DFT results

According to HSE06, the (110) surface of CoNi5 [P4/mmm] (5.2 Å film) (remark: doubtful: it includes the strain energy of another functional's geometry) has a specific surface energy of 1.45 J/m^2.

According to HISS, the (001) surface plane of tetragonal ordered PbSe0.8Te0.2 [I4/mmm, no. 139] (15.4-Å-thick slab) has an EA of 3.81 eV.

At the r2SCAN level, triclinic Nb6CS7 [P1, no. 1] (dopant pair: middle) (remark: doubtful) shows an E(pair) − E(isolated defects) of 0.124 eV.

According to HSE06, orthorhombic LiBa2Sr2Bi3O12 [Fmmm, no. 69] has a crystal density of 7.134 g/cm^3, a mean distance to the closest neighbouring atom of 2.229 Å, a unit-cell edge length a of 8.399 Å, a b of 11.83 Å, a cell length c of 11.95 Å and a mean bond length at the Ba site for 12-fold coordination of 2.990 Å.

At the PET-MAD-S 1.6 (machine-learned potential) level, the (100) surface plane of tetragonal Ba5Sr4 [I4/mmm, no. 139] (21.5-Å-thick slab) shows a specific surface energy of 0.34 J/m^2.

At the LAK level, a Ga-on-Ge substitution in monoclinic TiGeSi2O8 [Pm, no. 6] (substituted fraction x = 1/4) shows a calculated largest gap near E_F of 2.091 eV and a calculated HOMO-LUMO energy gap ΔE_HL of 0.000 eV.

At the rVV10 level, a Te-on-S substitution (site 2 of 2) in rhombohedral Y8C3NS4 [R-3m, no. 166] (substituted fraction x = 1/8) (remark: doubtful: it includes the strain energy of another functional's geometry) shows a ΔE_sub of 2.81 eV.

According to EV93, a film, in (10-10) orientation, of NaSrBi (about 7 Å thick, orientation given in the ordered crystal's axes, with calcium in place of the outermost strontium) has an ionisation energy of 3.16 eV.

At the optB86b-vdW level, the (111) surface of CoPt3 [Pm-3m] (6.6 Å film) (remark: doubtful: it includes the strain energy of another functional's geometry) shows a specific surface energy of 2.05 J/m^2.

At the optB88-vdW level, a Pb-on-Sn substitution in tetragonal Au2Cu2Sn [P4/mbm, no. 127] (substituted fraction x = 1/6) (remark: doubtful: it includes the strain energy of another functional's geometry) shows a ΔE_sub of 0.17 eV.

At the HSE06 level, the (100) surface plane of orthorhombic Ga2AlP2Sb [Imm2, no. 44] (8.0-Å-thick slab) shows an EA of 3.90 eV.

At the PBEsol+DMFT level, a Hf-on-Nb substitution in monoclinic CrTi2NbN4 [P2/m, no. 10] (substituted fraction x = 1/4) shows a maximum long-time d-shell magnetic moment in the paramagnetic phase of 2.108 μ_B and an instantaneous d-shell moment (maximum over sites) of 2.557 μ_B.